DFT results

According to HSE06 hybrid DFT, C1 N1 Ta1 V1 [P63mc] has a minimum optical phonon frequency ω_min at the Γ point (imaginary modes negative) of 85.54 1/cm.
At the PET-OMAD-S (machine-learned potential) level, C2 Mo1 Si1 [R3m] shows a minimum optical phonon frequency ω_min at the Γ point (imaginary modes negative) of 147.1 1/cm.
At the DFT-LDA level, Hg3CdS2Se2 [Cmm2] shows a minimum optical phonon frequency ω_min at the Γ point (imaginary modes negative) of 19.29 1/cm.
At the vdW-DF3-opt2 level, Fe2 Si2 Y1 [I4/mmm] shows a minimum optical phonon frequency ω_min at the Γ point (imaginary modes negative) of 163.5 1/cm.
According to PET-MAD-S 1.6+D3(BJ) (machine-learned potential), PtCl3I [C2/m] (-1.2% biaxial strain in the (001) plane) has a minimum optical phonon frequency ω_min at the Γ point (imaginary modes negative) of 53.56 1/cm.
According to HSEsol, Ag2 Ru1 Sc3 [P4/mmm] (+2% axial strain along [001] at fixed cross-section) has a minimum optical phonon frequency ω_min at the Γ point (imaginary modes negative) of 76.82 1/cm.
According to SevenNet-l3i5 (machine-learned potential), Ag2 Lu2 O5 Se2 Sr3 [I4/mmm] has a minimum optical phonon frequency ω_min at the Γ point (imaginary modes negative) of -85.56 1/cm.
At the r2SCAN meta-GGA level, Al6 As1 P5 [C222] (external pressure of 1 GPa) shows a minimum optical phonon frequency ω_min at the Γ point (imaginary modes negative) of 120.5 1/cm, an orientation-averaged phonon thermal conductivity at room temperature of 51.81 W m⁻¹ K⁻¹ and an average lattice thermal conductivity of the isotopically pure crystal at room temperature of 51.81 W m⁻¹ K⁻¹.
At the r2SCAN meta-GGA level, Ba2AuIn3 [Cm] shows a minimum optical phonon frequency ω_min at the Γ point (imaginary modes negative) of 31.45 1/cm.
According to DFT (PBEsol), ordered Mg0.5Zn0.5Cu [P4/mmm] has a minimum optical phonon frequency ω_min at the Γ point (imaginary modes negative) of 102.0 1/cm.
According to HSE06 hybrid DFT, Ag1 Li1 Rh4 [Pmmm] (shear strain of +2.4% between the [010] and [001] directions) has a minimum optical phonon frequency ω_min at the Γ point (imaginary modes negative) of 74.71 1/cm.
At the DFT (PBEsol) level, As3 In4 N1 [Amm2] (-1.5% isotropic strain within the (001) plane) shows a minimum optical phonon frequency ω_min at the Γ point (imaginary modes negative) of 34.14 1/cm.
According to DFT (PBEsol), strontium nickelate (SrNiO3) [P63mc] has a minimum optical phonon frequency ω_min at the Γ point (imaginary modes negative) of 87.12 1/cm, a one-third of the trace of the high-frequency dielectric tensor of 6.508 and an isotropically averaged refractive index n(λ → ∞) of 2.551.
According to HSE06 hybrid DFT, Ge1 O4 Ti1 [Cc] (-1% isotropic strain within the (100) plane) has a minimum optical phonon frequency ω_min at the Γ point (imaginary modes negative) of 17.41 1/cm.
According to r2SCAN meta-GGA, Cd4Zn2SeS3Te2 [C2] (-3% biaxial strain in the (001) plane) has a minimum optical phonon frequency ω_min at the Γ point (imaginary modes negative) of 32.78 1/cm.
At the MACE-MPA-0+D3(BJ) (machine-learned potential) level, NaAgIn2S4 [I-4] (on the lattice of NaAgGa2S4) shows a minimum optical phonon frequency ω_min at the Γ point (imaginary modes negative) of -33.02 1/cm.
At the MEAM (force field) level, Al2 Pd1 [Fm-3m] (+1.2% isotropic strain within the (001) plane) shows a minimum optical phonon frequency ω_min at the Γ point (imaginary modes negative) of 213.9 1/cm.
According to r2SCAN+D3(BJ), NaBaBO3 [C2/m] has a minimum optical phonon frequency ω_min at the Γ point (imaginary modes negative) of 82.96 1/cm, a one-third of the trace of the high-frequency dielectric tensor of 2.977 and an isotropically averaged refractive index n(λ → ∞) of 1.726.
At the r2SCAN meta-GGA level, S1 Se1 Sr6 Te4 [C2/m] shows a minimum optical phonon frequency ω_min at the Γ point (imaginary modes negative) of 55.08 1/cm, a one-third of the trace of the high-frequency dielectric tensor of 5.109 and an isotropically averaged refractive index n(λ → ∞) of 2.260.
According to DFT (PBEsol), Mo2 N5 Nb3 [P-6m2] has a minimum optical phonon frequency ω_min at the Γ point (imaginary modes negative) of 101.4 1/cm, a basal-plane ρ_e-ph at room temperature of 63.71 uOhm cm, a phonon contribution to the c-axis resistivity at room temperature of 133.0 uOhm cm, a dimensionless electron–phonon coupling λ_el-ph of 1.363 and an electron mean free path at room temperature of 2.484 nm.
According to r2SCAN meta-GGA, ordered Sn0.5Si0.5O2 [Pmmm] has a minimum optical phonon frequency ω_min at the Γ point (imaginary modes negative) of -230.3 1/cm.
According to r2SCAN meta-GGA, Mg1 Nb2 Ti1 [P4/mmm] has a minimum optical phonon frequency ω_min at the Γ point (imaginary modes negative) of 89.32 1/cm.
According to EAM (force field), Al1 Cu1 Ni1 Zr1 [F-43m] (-0.75% isotropic strain within the (001) plane) has a minimum optical phonon frequency ω_min at the Γ point (imaginary modes negative) of 160.2 1/cm.
At the PET-MAD-S 1.6 (machine-learned potential) level, PbSnZn2Te4 [C2/m] shows a minimum optical phonon frequency ω_min at the Γ point (imaginary modes negative) of -48.77 1/cm.
According to GAM, Pb3 Sn1 Te4 [C2/m] has a minimum optical phonon frequency ω_min at the Γ point (imaginary modes negative) of -58.20 1/cm.
According to rVV10, Al2 Ga1 Zr1 [I4/mmm] has a minimum optical phonon frequency ω_min at the Γ point (imaginary modes negative) of 72.86 1/cm.
At the PET-OMat-S+D3(BJ) (machine-learned potential) level, InGa5P6 [P3m1] shows a minimum optical phonon frequency ω_min at the Γ point (imaginary modes negative) of 40.57 1/cm, an orientation-averaged phonon thermal conductivity at room temperature of 40.49 W m⁻¹ K⁻¹, a 300 K lattice thermal conductivity (LTC) transverse to the c axis of 47.51 W m⁻¹ K⁻¹, a phonon thermal conductivity along the c-axis at room temperature of 26.46 W m⁻¹ K⁻¹ and an average lattice thermal conductivity of the isotopically pure crystal at room temperature of 42.99 W m⁻¹ K⁻¹.
At the HSE06 hybrid DFT level, Cu4 In1 Mn1 [F-43m] shows a minimum optical phonon frequency ω_min at the Γ point (imaginary modes negative) of 80.62 1/cm.
At the r2SCAN+D3(BJ) level, Nb2CdCl6 [C2/m] shows a minimum optical phonon frequency ω_min at the Γ point (imaginary modes negative) of 57.01 1/cm.
According to SG4, Ca1 O3 Pd1 [P6322] has a minimum optical phonon frequency ω_min at the Γ point (imaginary modes negative) of 102.2 1/cm, a one-third of the trace of the high-frequency dielectric tensor of 5.422 and an isotropically averaged refractive index n(λ → ∞) of 2.329.
At the HSE06 hybrid DFT level, LaRu2SiAs [I4mm] (+1% biaxial strain in the (001) plane, other dimensions held) shows a minimum optical phonon frequency ω_min at the Γ point (imaginary modes negative) of 115.0 1/cm.
According to r2SCAN meta-GGA, CaF2-type cobalt disilicide has a minimum optical phonon frequency ω_min at the Γ point (imaginary modes negative) of 339.3 1/cm.